Computed values

| compound | symmetry | functional | net spin moment [μ_B/atom] |
|---|---|---|---|
| Be2Sr2SbAs3 | No. 44 | PBE | 0.0 |
| Ac3Fr2SbPo4 | No. 166 | r²SCAN+rVV10 | 0.0 |
| CsZnVF6 | Imma | r²SCAN | 0.0 |
| Hf2RhPd2Si2 | Pbam | PBE | 0.0 |
| GaRh2CaSi | No. 107 | r²SCAN+rVV10 | 0.0 |
| Na6Ge2O7 | C2 | r²SCAN | 0.0 |
| alpha-potassium nitrate | No. 62 | PBE | 0.0 |
| Pd2MgGd | No. 225 | r²SCAN | 0.0 |
| VAg2LiO4 | No. 15 | r²SCAN+rVV10 | 0.0 |
| AlCoHgO4 | No. 74 | PBE | 0.0 |
| thallium(I) phosphate (Tl3PO4) | No. 225 | r²SCAN+rVV10 | 0.0 |
| UK5P4 | No. 36 | PBE | 0.1 |
| ThMnSe3 | No. 63 | r²SCAN | 0.0 |
| OsMo3Hf2 | No. 194 | r²SCAN | 0.0 |
| PtTiSi | No. 216 | r²SCAN+rVV10 | 0.0 |
| LiH2F3 | No. 152 | PBE | 0.0 |